| Crystal | System | Functional | Remark | Result |
|---|---|---|---|---|
| bare α-quartz SiO2(0001) surface closed by Si–O–Si bridges | surface O atom (bonded to Si, and to Hf of the adsorbate; 0.1 Å above the adsorbate-free surface's top heavy atom) beside the adsorbed product of the step HfCl4 → HfCl3* + Cl*, surface coverage 0.70 nm⁻² | r2SCAN ΔSCF on r2SCAN+rVV10 geometries | its lab check passed, but had no case like this; the product may have lower forms | O 1s core-level binding energy (CLBE, from the surface's pre-adsorption vacuum level, aligned to one measured peak) 536.81 eV; O 1s BE shift from the substrate signal -1.50 eV; O 1s BE shift from the substrate line (initial-state part only) -0.82 eV; relaxation contribution to the O 1s chemical shift with respect to the substrate peak -0.68 eV |
| clean anatase TiO2(101) | O atom (bonded to H and C; donating an H bond to O) of intact adsorbed hexafluoroacetylacetone (enol), surface coverage 0.86 nm⁻² | PBEsol ΔSCF on r2SCAN+rVV10 geometries | its lab check passed, but had no case like this; at best metastable, as a reacted form is lower | O 1s core-level binding energy (CLBE, from the surface's pre-adsorption vacuum level, aligned to one measured peak) 538.26 eV; O 1s BE shift from the substrate signal 2.59 eV |